DFT results

| formula | case | functional | remark | result |
|---|---|---|---|---|
| single Ge vacancy in the near-interface region of HfO2 on (001)-oriented Ge | 4.7 Å into the Ge from interface 1, the upper (001) face of Ge against HfO2, at a site bonded to 4 Ge | DFT-HSE06 | one site in one model; this method missed its lab check | isotropic 73Ge hyperfine parameter at the most spin-polarized atom in charge state -1 -202.4 MHz |
| Ge dangling bond (backed by two Si and one Ge) with N in place of the Ge near the interface of SiO2 on relaxed Si0.5Ge0.5(001) | 0.9 Å into the Si0.5Ge0.5 from interface 1 | DFT-HSE06 | one site in one model; this method missed its lab check | isotropic 73Ge hyperfine parameter at the most spin-polarized atom in charge state -1 -268.3 MHz |
| interstitial H near the interface of pseudomorphic Ge on Si(001) | 5.8 Å into the Ge from interface 1, bonded to 2 Ge at charge +1, bonded to 1 Ge at charge -1 | DFT-HSE06 | one site in one model; a charge may be bound only by the small cell; this method missed its lab check | isotropic 73Ge hyperfine parameter at the most spin-polarized atom in charge state 0 -30.8 MHz |
| interstitial oxygen near the interface of SiO2 with Si0.75Ge0.25(001) pseudomorphically strained to Si | 1.9 Å into the amorphous SiO2 from interface 1, bonded to 1 Ge + 2 Si at charge +1, bonded to 2 Si at charge -2 | DFT-HSE06 | one site in one model; this method missed its lab check | isotropic 73Ge hyperfine parameter at the most spin-polarized atom in charge state -1 -35.6 MHz |
| Ge vacancy near the interface of pseudomorphic Si on Si0.75Ge0.25(001) | 7.5 Å into the Si0.75Ge0.25 from interface 1, at a site bonded to 2 Ge + 2 Si | DFT-HSE06 | one site in one model; this method missed its lab check | isotropic 73Ge hyperfine parameter at the most spin-polarized atom in charge state -1 -194.3 MHz |
| interstitial H atom near the interface of a GeO2 layer on Ge(110) | 2.4 Å into the Ge from interface 2, bonded to 2 Ge at charge +1, bonded to 1 Ge at charge -1 | DFT-HSE06 | one site in one model; this method missed its lab check | isotropic 73Ge hyperfine parameter at the most spin-polarized atom in charge state 0 -54.5 MHz |